Computed values

Crystal  Space group  Method  Largest spin moment within a sphere [μB]
Li₂CmMo₄PoO₁₆  P-4  r2SCAN  6.47
Sr3EuRhO6  R-3c  r2SCAN  6.05